First-principles data

With PBE, we obtain for In₃Al₂As₄P (R3m) a calculated density of 4.580 g/cm3, a mean nearest-neighbor separation of 2.524 Å, a lattice parameter a of 4.212 Å, a unit-cell edge length c of 51.62 Å and a ⟨d_NN⟩ (P site, 4-fold coordination) of 2.530 Å.
With PBEsol, we obtain for Mn₃NiN (Pm3̄m) (remark: doubtful) a calculated density of 7.589 g/cm3.
With PBEsol, we obtain for Rh₂Ni (P3̄m1) a calculated density of 11.61 g/cm3, a mean nearest-neighbor separation of 2.552 Å, a lattice parameter a of 2.635 Å, a unit-cell edge length c of 6.290 Å and a ⟨d_NN⟩ (Rh site, 12-fold coordination) of 2.623 Å.
Calculations on CsSbI₄ (Cmmm) with r2SCAN yield a calculated density of 3.850 g/cm3, a mean nearest-neighbor separation of 3.146 Å, a lattice parameter a of 11.87 Å, a lattice constant b of 12.03 Å, a unit-cell edge length c of 4.605 Å and a ⟨d_NN⟩ (Sb site, 6-fold coordination) of 3.056 Å.
Calculations on Zn₂SSe (Cm) with PBE yield a calculated density of 4.592 g/cm3, a mean nearest-neighbor separation of 2.390 Å, a lattice parameter a of 20.51 Å, a lattice constant b of 3.949 Å, a unit-cell edge length c of 6.479 Å and an angle between the a and c axes of the conventional cell of 90.00 deg.
With PBE, we obtain for CdIn2Se2Te2 (Ama2) a calculated density of 5.262 g/cm3, a mean nearest-neighbor separation of 2.704 Å, a lattice parameter a of 8.689 Å, a lattice constant b of 8.991 Å and a unit-cell edge length c of 12.20 Å.
With PBEsol, we obtain for SnSi3 (R3) a calculated density of 3.652 g/cm3, a mean nearest-neighbor separation of 2.415 Å, a lattice parameter a of 6.946 Å, a unit-cell edge length c of 19.88 Å and a ⟨d_NN⟩ (Sn site, 4-fold coordination) of 2.594 Å.
Calculations on Mg₂Ni₂Sn (P4/mbm) with PBE yield a calculated density of 5.583 g/cm3, a mean nearest-neighbor separation of 2.590 Å, a lattice parameter a of 6.569 Å, a unit-cell edge length c of 3.925 Å and a ⟨d_NN⟩ (Mg site, 6-fold coordination) of 2.754 Å.